- NiHf$_{3}$S$_{6}$ (space group R3, rhombohedral), interstitial H atom: r2SCAN, against HSE06's band edges donor ionization energy 0.25 eV, depth of the defect's deepest level from the nearer band edge 0.25 eV, energy of the defect's acceptor level (E$_{VBM}$ = 0) 0.95 eV, H⁺ interstitial formation energy at the valence band edge 0.80 eV
- Be$_{5}$Te$_{4}$Se (space group I$\bar{4}$, tetragonal), Sb incorporated on the Te sublattice: r2SCAN, against HSE06's band edges donor ionization energy 2.42 eV, energy of the defect's acceptor level (E$_{VBM}$ = 0) 0.45 eV, depth of the defect's deepest level from the nearer band edge 0.45 eV, defect emission peak energy 2.18 eV, classical barrier for nonradiative carrier capture 7.31 eV
- Si$_{3}$SbBr (space group P3m1, trigonal), interstitial H atom: r2SCAN+rVV10, against HSE06's band edges donor ionization energy 0.56 eV, energy of the defect's acceptor level (E$_{VBM}$ = 0) 0.91 eV, depth of the defect's deepest level from the nearer band edge 0.56 eV, H⁺ interstitial formation energy at the valence band edge 0.88 eV
- Sc$_{3}$O$_{4}$F (space group C2/m, monoclinic), interstitial H atom: r2SCAN, against HSE06's band edges donor ionization energy 2.21 eV, depth of the defect's deepest level from the nearer band edge 2.21 eV, energy of the defect's acceptor level (E$_{VBM}$ = 0) 3.98 eV, defect formation energy of the +1 hydrogen interstitial at the valence band edge with respect to gaseous H$_{2}$ -2.51 eV